Computed values

r2SCAN run on alpha-quartz SiO2 (P3_221, No. 154), iron atom occupying a silicon lattice site, ground-state configuration in each charge state (remark: the supercell may bias an open shell's anisotropy; not checked against measurements) finished: slope of defect formation energy vs. (001) biaxial tensile strain, charge state +1, Fermi level at VBM = 20 meV/%, strain sensitivity of the defect formation energy under [100] uniaxial tensile stress, signed minimum over orientations (q = +1, Fermi level at VBM) = 7 meV/%, maximum strain derivative of the defect formation energy over orientations, uniaxial tension along [100], charge state +1, Fermi level at the VBM = 11 meV/%